Calculated properties

When a Pb-for-Ir substitution ($\mathrm{Pb_{Ir}}$) in a sheet of F1 Ir1 S1 (1 in 12) is calculated with hybrid DFT (HSE06) (remark: doubtful: differences from other cells or methods may come from unequal k-meshes, smearings or other settings), the calculated energy separation between the highest filled and lowest empty states is 0.306 eV. We ran DFT (r2SCAN) on a neutral missing Te atom ($\mathrm{v_{Te}}$) (site 3 of 3) in As1 Sc5 Te5 (C2/m) (33-atom cell, from the pure elements) and found that its energy of formation is 3.8 eV. When a (110)-oriented surface of Te1 Y5 (P4/mmm) (8.0 Å film) is calculated with DFT (r2SCAN), the average nearest-neighbor distance is 3.241 Å, the film thickness (nucleus to nucleus) is 5.905 Å and the shortest nearest-neighbor distance is 3.140 Å. When a Bi-for-Mg substitution ($\mathrm{Bi_{Mg}}$) (site 2 of 3) in Cd3 Mg3 S1 Se5 (Cm) (1 in 9) is calculated with DFT (PBEsol) (remark: doubtful: the moment doesn't fit the electron count, so bands are partly filled on this k-mesh), the total spin magnetic moment of the cell is 0.750 μB and the maximum site-projected spin moment is 0.217 μB.